crystal; space group; system; functional; remark; result
Ba3MgO4; P63/mmc; -; r²SCAN; doubtful: two programs disagree under PBEsol; harmonic mean of the directional hole effective masses 0.884 m_0
Ta₃Zr₃CN₂; P3m1; -; HSE06; -; E_form -1.01 eV atom⁻¹
SnAs₂O₆F₂; P-3m1; -; r2SCAN+D3(BJ); -; minimum optical phonon frequency ω_min at the Γ point (imaginary modes negative) -119.7 cm⁻¹
SrPdO₃; P6₃mc; -; PBEsol; -; "ε∞ (isotropic average) 5.675; static refractive index n(0) averaged over directions 2.382"
Al5P3AsSb; R3m; -; r2SCAN+rVV10; -; harmonic mean of the directional hole effective masses 0.292 m_0
CoPdSn4; P4/mmm; -; PBEsol; -; "c33 151.3 GPa; c44 35.92 GPa; isotropic Poisson ratio (VRH) 0.329; longitudinal wave velocity of the polycrystalline aggregate 4.164 km s⁻¹; S-wave velocity of the polycrystalline material 2.100 km s⁻¹; Debye temperature from elastic wave velocities 255.7 K"
RbLi₂F₃; I4/mmm; -; r2SCAN+D3(BJ); -; atomic volume 11.9 Å3/atom
InAu₂Al; P4/mmm; -; AM05; -; "density of electronic states g(E) within roughly 0.2 eV on either side of the Fermi level 0.383 states/eV per atom; average vF 10.44 10⁵ m/s"
YIrInGa4; P4/mmm; -; AM05+SOC; -; density of electronic states g(E) within roughly 0.2 eV on either side of the Fermi level 0.276 states/eV per atom
Cs₂KMoBrF₅; I4mm; (001) in-plane biaxial strain of +3%; HSE06; -; calculated bandgap energy 3.63 eV
CsAgHfF₆; P312; -; PET-MAD-S 1.6 (machine-learned potential); -; E_form -3.23 eV atom⁻¹
VMoPt₄; Pmmm; -; optB86b-vdW; -; density of electronic states g(E) within roughly 0.2 eV on either side of the Fermi level 0.667 states/eV per atom
Sn2Ge7Si3; P3m1; +3% shear strain between [1-100] and [11-20]; r²SCAN; -; "mean NN distance 2.451 Å; minimum first-shell coordination distance d_min of Si 2.362 Å; longest Si–neighbour distance in the first coordination sphere 2.546 Å"
RhAl; P4mm; -; r²SCAN; -; density of electronic states g(E) within roughly 0.2 eV on either side of the Fermi level 0.507 states/eV per atom
TiNbPtAl₃; Amm2; -; PET-OMat-S (machine-learned potential); -; atomic volume 15.8 Å3/atom
RaGaO₆I; P312; -; r²SCAN; -; calculated bandgap energy 3.10 eV
Zr3Rh2AuAl3; P-62m; -; PBEsol; -; incompressibility 155 GPa
MgInGaO₄; R3m; (0001) in-plane biaxial strain of -2%; r²SCAN; -; atomic volume 11.4 Å3/atom
CaYAgSSe₂; Cmcm; -; PBEsol; -; "harmonic mean of the directional hole effective masses 0.586 m_0; Hill shear modulus 25.17 GPa; polycrystalline Young's modulus (Hill) 65.97 GPa; isotropic Poisson ratio (VRH) 0.310; longitudinal wave velocity of the polycrystalline aggregate 4.166 km s⁻¹"
Sc₃Zr; Cmmm; -; BLYP; -; calculated bandgap energy 0.00 eV
CsCl-type CoZr; -; -; HSEsol; not the ground state; calculated bandgap energy 0.00 eV
WV₃N₄; Pmm2; -; PBEsol+DMFT; -; calculated bandgap energy 0.00 eV
Rb₂Na₂ZrS₃Se; P1; -; PET-OMat-S (machine-learned potential); -; E_form -1.33 eV atom⁻¹
FePdAl₂; P4/mmm; -; HSE06; -; E_form -0.51 eV atom⁻¹